gas-phase protolysis ZnCl2 + HN(CH3)2 → Zn(N(CH3)2)Cl + HCl by PBE0-D3(BJ)//ωB97X-D3(BJ) → reaction enthalpy at 298 K 114.3 kJ/mol
amorphous InGaZnO4, O atom (bonded to 2 In, 1 Ga and 1 Zn; 3.01 Å from the defect) at interstitial H (charge +1; as a hydroxyl; nearest metals Zn at 2.5 Å, Ga at 2.5 Å, In at 2.6 Å, Zn at 2.6 Å and In at 2.9 Å) by r2SCAN (remark: such values missed their lab check; a learned potential made the glass; includes a lasting rearrangement of the glass) → quadrupole coupling C_Q of ¹⁷O -2.48 MHz, field-gradient asymmetry η 0.79